First-principles data

Hf<sub>4</sub>ZnGaC<sub>2</sub> (P-6m2, No. 187) by DFT-r2SCAN → DOS at E<sub>F</sub> with SOC 0.38 per eV per atom
Y<sub>2</sub>AuSi (P2<sub>1</sub>/m, No. 11) by DFT-r2SCAN → DOS at E<sub>F</sub> with SOC 0.72 per eV per atom
Ti<sub>11</sub>Co<sub>4</sub>Pt<sub>9</sub> (P2/m, No. 10) by DFT-r2SCAN → DOS at E<sub>F</sub> with SOC 0.58 per eV per atom, binding energy per atom relative to free atoms (SOC included) 5.63 eV atom⁻¹
W<sub>3</sub>RhB<sub>3</sub> (Cmcm, No. 63) by DFT-r2SCAN → DOS at E<sub>F</sub> with SOC 0.40 per eV per atom, binding energy per atom relative to free atoms (SOC included) 7.00 eV atom⁻¹
La<sub>2</sub>Pt<sub>4</sub>Sb<sub>3</sub>As (P-4m2, No. 115) by DFT-r2SCAN → DOS at E<sub>F</sub> with SOC 0.32 per eV per atom
TiTa<sub>5</sub>Mo<sub>6</sub> (Immm, No. 71) by DFT-r2SCAN → DOS at E<sub>F</sub> with SOC 0.88 per eV per atom
Hf<sub>2</sub>Co<sub>3</sub>Ru (R-3m, No. 166) by DFT-r2SCAN → DOS at E<sub>F</sub> with SOC 0.83 per eV per atom, binding energy per atom relative to free atoms (SOC included) 5.67 eV atom⁻¹
Sc<sub>5</sub>IrPt<sub>2</sub> (Pbam, No. 55) by DFT-r2SCAN → DOS at E<sub>F</sub> with SOC 0.63 per eV per atom, binding energy per atom relative to free atoms (SOC included) 5.60 eV atom⁻¹